| compound | space group | functional | result |
|---|---|---|---|
| C₁₆H₂₀Mo₆N₆NiO₂₂ | P1̄, #2 | r2SCAN+rVV10 | other spins edge below the valence band top 0.06 eV; other spins edge above the conduction band bottom 0.01 eV |
| DyMn₆Sn₆ | P6/mmm, #191 | r2SCAN | nearest neighbours (Mn–Sn) 2.77 Å; nearest neighbours (Sn–Sn) 2.93 Å; nearest neighbours (Dy–Sn) 3.07 Å |
| Sc₂Ag₃Sn₃ | Pmmm, #47 | r2SCAN | elastic constant (C11) 123 GPa; elastic constant (C12) 58.1 GPa; elastic constant (C13) 70.3 GPa; elastic constant (C22) 109 GPa; elastic constant (C23) 64.5 GPa; elastic constant (C33) 118 GPa |
| K₂TcOCl₅ | Pnma, #62 | r2SCAN+rVV10 | calculated band gap 0.9 eV |
| Zr₈Fe₂Pd | C2/m, #12 | r2SCAN | mean Bader basin volume (Zr) 18.5 Å³; mean Bader basin volume (Fe) 22.4 Å³; mean Bader basin volume (Pd) 28.0 Å³ |
| NiAl | C2/m, #12 | r2SCAN | reflectance (450 nm) 43 %; reflectance (550 nm) 40 %; reflectance (633 nm) 44 %; reflectance (650 nm) 46 % |
| K₂MnI₅ | I4mm, #107 | r2SCAN+U+rVV10 | magnetisation 0.14 T; spin polarisation at Fermi level 100 % |
| Ag4Ga | I4/m | r2SCAN | states at the Fermi level 0.27 per eV per atom |
| SnGeS₃ | P2₁/c, #14 | r2SCAN+rVV10 | mean Bader basin volume (Sn) 25.1 Å³; mean Bader basin volume (Ge) 12.7 Å³; mean Bader basin volume (S) 28.2 Å³ |
| Sr₄Fe₃IrSi₄ | Pm, #6 | r2SCAN+rVV10 | calculated band gap with spin-orbit coupling 0.00 eV |
| MnSbO₄ | Cmmm, #65 | r2SCAN+U | largest spin moment within a sphere 3.37 μB |
| La2AgAu | Pm | r2SCAN | mean Bader charge (La) 1.40 e; mean Bader charge (Ag) -1.21 e; mean Bader charge (Au) -1.60 e |
| Li₃CuF₆ | Pna2₁, #33 | r2SCAN | mean Bader basin volume (Li) 2.9 Å³; mean Bader basin volume (Cu) 7.0 Å³; mean Bader basin volume (F) 13.6 Å³ |
| LiTlZnTe₂ | C2/m, #12 | r2SCAN+rVV10 | band centre from the valence band top (filled shells, Te 5s) -10.67 eV; electrons per atom (filled shells, Te 5p) 4.9; band centre from the valence band top (filled shells, Te 5p) -1.93 eV |
| Ni₂Rh | P2₁/m, #11 | r2SCAN | magnetisation 0.80 T; spin polarisation at Fermi level -51 % |
| BiAsS₃ | Pnma, #62 | r2SCAN+rVV10 shifted to the HSE06 gap | refractive index at long wavelengths 3.25; electronic permittivity 10.6; refractive index at 589 nm 4.22; birefringence at long wavelengths 0.051; birefringence at 589 nm 0.564; onset of direct absorption at 1 per μm 1.69 eV |
| Sr₂PbTiO₆ | P2₁/c, #14 | r2SCAN | electrons per atom (filled shells, O 2p) 5.1; band centre from the valence band top (filled shells, O 2p) -1.59 eV |
| La₃Fe₄CmO₁₂ | Pm, #6 | r2SCAN+U | nearest neighbours (Fe–O) 2.00 Å; nearest neighbours (Cm–O) 2.35 Å; nearest neighbours (La–O) 2.40 Å |
| PtCr₂Te₆ | P3̄1m, #162 | r2SCAN+rVV10 | elastic constant (C11) 75.7 GPa; elastic constant (C12) 37.1 GPa; elastic constant (C13) 30.1 GPa; elastic constant (C33) 36.2 GPa; elastic constant (C44) 12.7 GPa; elastic constant (C15) 8.2 GPa |
| L21 Co₂FeSi | - | r2SCAN | wavelength (dip in reflectance) 410 nm; reflectance (dip in reflectance) 43 % |
| Fe₅IrSi₂ | P4̄m2, #115 | r2SCAN | unscreened plasma energy of free electrons 4.95 eV; least unscreened plasma energy over polarisations 4.74 eV; lowest plasmon 21.25 eV; sunlight absorbed by an opaque piece 42 %; daylight through a 10 nm film 18 %; width of hyperbolic range 0.00 eV |
| CaLaMgAg | F4̄3m, #216 | r2SCAN | mean Bader basin volume (Ca) 16.3 Å³; mean Bader basin volume (La) 29.8 Å³; mean Bader basin volume (Mg) 29.7 Å³; mean Bader basin volume (Ag) 38.4 Å³ |
| Ca₃PdZn₈ | R3̄m, #166 | r2SCAN | bulk modulus 69 GPa |
| CoGaCrO₄ | P4₁22, #91 | r2SCAN+U shifted to the HSE06 gap | onset of direct absorption at 1 per μm 4.22 eV; calculated onset above band gap 0.28 eV; onset of direct absorption at 10 per μm 4.44 eV; direct absorption at 589 nm 0.00 per μm; efficiency of an ideal solar cell 0.5 μm thick by direct absorption 0.0 % |
| Ca₄Nb₂O₉ | P2₁/c, #14 | r2SCAN | calculated least direct gap slope with log volume -0.06 eV; hydrostatic bulk modulus 130 GPa |
| C₅H₄Br₂S₄ | P2₁/c, #14 | r2SCAN+rVV10 | energy of formation 0.1 eV/atom |
| ordered Ba₀.₅Sr₀.₅GaGe | P6₃/mmc, #194 | r2SCAN | colour CIELAB (L*) 70; colour CIELAB (a*) -1; colour CIELAB (b*) -2; colour CIELAB (C*) 2 |
| La₃RhPd₂In₂Sn | Amm2, #38 | r2SCAN | states at the Fermi level per eV per atom of its element (Sn 5s) 0.025; states at the Fermi level per eV per atom of its element (Sn 5p) 0.61 |
| Y₃Se₂S | P3̄m1, #164 | r2SCAN | permittivity at 633 nm (ε1) -5.9; permittivity at 633 nm (ε2) 2.3 |
| La₂Pd₄Ge₃Bi | P4̄m2, #115 | r2SCAN | quadrupole coupling size (Bi) 445 MHz; highest NQR line (Bi) 74.2 MHz |
| La₂IrS | R3̄m, #166 | r2SCAN+rVV10 | states at Fermi level with spin-orbit coupling 0.61 per eV per atom; cohesive energy with spin-orbit coupling 6.07 eV/atom |
| AgPdF₆ | P1̄, #2 | r2SCAN | mean Bader basin volume (Ag) 14.8 Å³; mean Bader basin volume (Pd) 10.4 Å³; mean Bader basin volume (F) 13.5 Å³ |